Simulation summary

gaseous EtOH (name: ethanol) was studied in binary-encounter-Bethe (BEB) theory on G0W0 levels//ωB97X-D3(BJ) (remark: not checked against measurements), where its electron-impact ionization rate coefficient (Maxwellian electrons, kT = 2 eV) equals 9.3e-17 m³/s, its electron-impact ionization rate coefficient (Maxwellian electrons, kT = 3 eV) equals 9.9e-16 m³/s, its electron-impact ionization rate coefficient (Maxwellian electrons, kT = 5 eV) equals 7.9e-15 m³/s and its electron-impact ionization rate coefficient (Maxwellian electrons, kT = 10 eV) equals 4.8e-14 m³/s.